## Heusler HfPd2Al [Fm-3m]
DFT (PBEsol) results
compression modulus: 174 GPa

## cubic perovskite BaMoO$_{3}$, uniaxially strained by -1% along [001]
OFR2 results
cell volume per atom: 13 Å3/atom

## ZrAs2O6F2 [P-3m1], at 2 GPa
r2SCAN+D3(BJ) results
remark: without LO-TO splitting
ω$_{max}$(Γ): 1024 cm⁻¹

## CuAu-I-type IrMn, uniaxially strained by +0.75% along [001]
vdW-DF-C09 results
magnetic moment per atom: 0.0 Bohr magnetons per atom

## SnPbGe2Si8 [P1], +1.2% biaxial strain in the (010) plane
hybrid DFT (HSE06) results
computed energy gap: 0.6 eV

## Cd$_{3}$GeN [Pm$\bar{3}$m, #221]
PET-OMat-S (machine-learned potential) results
frequency of the lowest Γ-point optical mode (negative values denote imaginary frequencies): -37.40 cm⁻¹

## Mg$_{3}$SeTe$_{3}$Zn [Cm, #8], +0.75% (100) biaxial strain
DFT (r2SCAN) results
computed energy gap: 2.2 eV

## CuInMg$_{2}$Se$_{4}$ [I$\bar{4}$2m, #121]
DFT (PBEsol) results
second-order elastic constant C$_{13}$: 46.71 GPa
second-order elastic constant C$_{33}$: 68.81 GPa
second-order elastic constant C$_{44}$: 24.52 GPa
Voigt-Reuss-Hill Poisson ratio ν$_{VRH}$: 0.352
aggregate compressional wave velocity V$_{P}$: 4.166 km s⁻¹
polycrystalline transverse sound velocity: 1.989 km s⁻¹